Simulation summary

Within DD-RSH-CAM, a Cr-on-Hf substitution (Cr_Hf) in HfZrO4 [Cmmm, no. 65] (remark: this method missed its lab check) is found to have a maximum stable charge state of 2 e and a lowest charge state that is stable of -2 e.
Within r²SCAN with HSE06 band edges, a Ru interstitial defect (Ru_i) in zinc-blende GaAs (remark: a lower state may be missing; a further charge may be stable; a charge may not be stable) is found to have a maximum stable charge state of 2 e.
Within DD-RSH-CAM, a Zr-on-Al substitution (Zr_Al) in wurtzite AlN [P63mc, no. 186] (remark: this method missed its lab check) is found to have a maximum stable charge state of 1 e and a lowest charge state that is stable of -1 e.
Within HSE, a Sb-on-Cd substitution (Sb_Cd) in greenockite (CdS) (remark: a further charge may be stable; a charge may not be stable) is found to have a maximum stable charge state of 3 e.
Within HSE, a Si-on-Sb substitution (Si_Sb) in rhombohedral Sb2Te3 (remark: this method missed its lab check) is found to have a maximum stable charge state of 0.00 e and a lowest charge state that is stable of -1 e.
Within HSE, a B-on-Ga substitution (B_Ga) in monoclinic Ga2O3 (4i Wyckoff site, 4 O neighbours, mean distance 1.85 Å) (remark: the carriers may be the host's own; a charge may not be stable) is found to have a maximum stable charge state of 2 e.
Within r²SCAN with HSE06 band edges, a Zr-on-Y substitution (Zr_Y) in trigonal YOF (remark: a further charge may be stable; this method missed its lab check) is found to have a maximum stable charge state of 1 e.
Within HSE, interstitial Zn in rutile MgF2 [P42/mnm] (remark: a further charge may be stable; a lower state may be missing; the guest may have taken a host atom's site; this method missed its lab check) is found to have a maximum stable charge state of 2 e.
Within r²SCAN with HSE06 band edges, an As-on-Ge substitution (As_Ge) in argutite (GeO2) (remark: a further charge may be stable; this method missed its lab check) is found to have a maximum stable charge state of 1 e and a lowest charge state that is stable of 0.00 e.
Within DD-RSH-CAM, a B-on-S substitution (B_S) in Ge4Se3S [P-1, no. 2] (ordered alloy) is found to have a maximum stable charge state of 1 e and a lowest charge state that is stable of -3 e.
A F interstitial defect (F_i) in o-HfO2 [Pca21, no. 29] was studied in HSE (remark: a lower state may be missing; this method missed its lab check), where its maximum stable charge state equals 1 e and its lowest charge state that is stable equals -1 e.
A Cl interstitial defect (Cl_i) in ceria (CeO2) was studied in HSE (remark: a lower state may be missing; a further charge may be stable; this method missed its lab check), where its maximum stable charge state equals 5 e and its lowest charge state that is stable equals -1 e.
In on Cd's site in wurtzite CdSe [P63mc] was studied in DD-RSH-CAM (remark: this method missed its lab check), where its maximum stable charge state equals 1 e and its lowest charge state that is stable equals 0.00 e.
Within DD-RSH-CAM, Cd on Ge's site in zinc-blende GeSi [F-43m] is found to have a maximum stable charge state of 0.00 e.
Within r²SCAN with HSE06 band edges, an Y-on-Ta substitution (Y_Ta) in ferroelectric LiTaO3 [R3c, no. 161] (remark: a further charge may be stable) is found to have a maximum stable charge state of 2 e and a lowest charge state that is stable of -2 e.
Within r²SCAN+rVV10 with HSE06 band edges, a Zn interstitial defect (Zn_i) in 2H-MoSe2 (remark: a further charge may be stable; a lower state may be missing) is found to have a maximum stable charge state of 2 e and a lowest charge state that is stable of 0.00 e.
Within HSE, C on Sr's site in cubic SrTiO3 [Pm-3m] (remark: a further charge may be stable) is found to have a maximum stable charge state of 2 e and a lowest charge state that is stable of 0.00 e.
Na on Ti's site in tetragonal BaTiO3 [P4mm] was studied in HSE (remark: the perfect host is probably unstable at 0 K; a charge may not be stable), where its maximum stable charge state equals 1 e.
Within r²SCAN with HSE06 band edges, a Sb-on-Te substitution (Sb_Te) in α-TeO2 (remark: a further charge may be stable; this method missed its lab check) is found to have a maximum stable charge state of 1 e and a lowest charge state that is stable of -1 e.
A B-on-Li substitution (B_Li) in rhombohedral LiNbO3 [R3c, no. 161] was studied in HSE (remark: a further charge may be stable), where its maximum stable charge state equals 2 e and its lowest charge state that is stable equals 0.00 e.
A Si-on-O substitution (Si_O) in Pb2ZrTiO6 [R3m, no. 160] (occupying the 9b position, with site-to-neighbor distances to 1 Ti and 1 Zr averaging 2.05 Å) was studied in r²SCAN with HSE06 band edges (remark: a further charge may be stable), where its maximum stable charge state equals 4 e and its lowest charge state that is stable equals -2 e.
Substitutional vanadium in C [Fd-3m, no. 227] was studied in r²SCAN with HSE06 band edges (remark: this method missed its lab check), where its maximum stable charge state equals 1 e and its lowest charge state that is stable equals -1 e.
Within DD-RSH-CAM, an Au interstitial defect (Au_i) in alpha-GeTe (remark: a lower state may be missing; a further charge may be stable; this method missed its lab check) is found to have a maximum stable charge state of 1 e and a lowest charge state that is stable of 0.00 e.
Within r²SCAN with HSE06 band edges, Rh on Ge's site in diamond-cubic Ge [Fd-3m] (remark: a charge may not be stable; a further charge may be stable; this method missed its lab check) is found to have a maximum stable charge state of 1 e.
Within DD-RSH-CAM, a Li-on-Mo substitution (Li_Mo) in molybdenite (MoS2) [P63/mmc, no. 194] is found to have a maximum stable charge state of 0.00 e.
A Na interstitial defect (Na_i) in c-BP was studied in DD-RSH-CAM (remark: a lower state may be missing; this method missed its lab check), where its maximum stable charge state equals 1 e and its lowest charge state that is stable equals 0.00 e.
Within DD-RSH-CAM, a Cd-on-In substitution (Cd_In) in cubic InP [F-43m, no. 216] (remark: this method missed its lab check) is found to have a maximum stable charge state of 0.00 e and a lowest charge state that is stable of -1 e.
Within HSE, the adsorbed H atom on suspended monolayer GeSe with the puckered, black-phosphorus-like structure is found to have a highest stable charge state of 1 e and a stable charge state, min. of -1 e.
Within dielectric-dependent range-separated hybrid r²SCAN, Ti on an outer site of S in free-standing monolayer TiS3 is found to have a highest stable charge state of 2 e and a stable charge state, min. of -1 e.
Within HSE, interstitial Cu in α-quartz SiO2 [P3221] (remark: a lower state may be missing; this method missed its lab check) is found to have a maximum stable charge state of 2 e and a lowest charge state that is stable of -1 e.
Si on Se's site in zinc-blende ZnSe [F-43m] was studied in DD-RSH-CAM (remark: a further charge may be stable), where its maximum stable charge state equals 4 e and its lowest charge state that is stable equals -2 e.
Within DD-RSH-CAM, a F-on-O substitution (F_O) in bixbyite In2O3 (remark: a further charge may be stable; this method missed its lab check) is found to have a maximum stable charge state of 1 e and a lowest charge state that is stable of 0.00 e.